tetragonal PtPd3Au2 (P4/mmm) was studied in hybrid DFT (HSE06), where its near-Fermi-level density of states (DOS, window half-width ≈ 0.4 eV) equals 0.752 states/eV per atom.
A neutral Nb-on-Ta antisite in TaNbC2 (P4/nmm) (32-atom cell) was studied in r2SCAN-L, where its near-Fermi-level density of states (DOS, window half-width ≈ 0.4 eV) equals 0.346 states/eV per atom.
tetragonal Li4Ba4Bi3Sb (I4mm) was studied in vdW-DF2 (remark: doubtful: it includes the strain energy of another functional's geometry), where its E_f equals -0.94 eV/atom.
The (10-10) surface of CaCuBi (P63mc) (4.0 Å film) was studied in DFT (r2SCAN), where its ionization potential (IP) equals 3.41 eV.
Within DFT-PBEsol, Sb substituting for P in BaSiP2O8 (C2/m) (1 in 8) (remark: doubtful: the cell isn't fully relaxed) is found to have an energy of substitution of 5.58 eV.
Within HISS, the (11-20) surface of TiNbMo4Ru2 (R-3m) (4.4 Å film) is found to have a calculated band gap of 0.00 eV.
The (11-20) surface of rhombohedral BeZn4S5 (R3m) (7.4 Å thick film) was studied in HISS, where its calculated minimum direct energy gap equals 4.382 eV.
The (100) surface of tetragonal Cs2SnCl2At2 (I4/mmm) (8.3 Å thick film) was studied in PET-MAD-S 1.6 (machine-learned potential), where its specific surface energy equals 0.17 J/m^2.
Within DFT-PBEsol, substitutional As on the Ge site in rhombohedral Co4Ga3Ge (R3) (1 in every 4 substituted) (remark: doubtful: two programs disagree under PBEsol) is found to have a total magnetic moment per cell of 8.534 μ_B.
Within MACE-MPA-0+D3(BJ) (machine-learned potential), trigonal Mg2SeCl2 (P-3m1) is found to have a bulk modulus K of 29 GPa.
Within hybrid DFT (HSE06), the (110) surface of tetragonal Ta5Mo4Co (P4/mmm) (6.8 Å thick film) is found to have a magnetic moment of 0.16 Bohr magnetons per atom.
Within DFT (LDA), the (001) surface of orthorhombic AgSn2Bi (Cmcm) (8.5 Å thick film) (remark: doubtful: it includes the strain energy of another functional's geometry) is found to have a specific surface energy of 0.62 J/m^2.
orthorhombic Bi2SeSCl2 (Pmc2_1) was studied in r2SCAN+D3(BJ), where its ρ_calc equals 6.091 g/cc, its average nearest-neighbor distance equals 2.762 Å, its lattice constant a equals 3.997 Å, its b lattice parameter equals 11.13 Å, its c-axis length equals 7.355 Å and its S–neighbour distance averaged over the 3 closest atoms equals 2.691 Å.
Within mBEEF, rhombohedral zinc carbodiimide (R-3m) (remark: doubtful) is found to have an orientationally averaged effective hole mass (harmonic average) of 0.894 m_e.
hexagonal TaW3Se6Te2 (P-6m2) was studied in TM, where its near-Fermi-level density of states (DOS, window half-width ≈ 0.4 eV) equals 0.220 states/eV per atom.
tetragonal ordered ZnSe0.25S0.5Te0.25 (I-4) was studied in Stillinger-Weber (force field), where its polycrystalline shear wave velocity equals 2.687 km s⁻¹ and its Debye temperature (elastic) equals 315.6 K.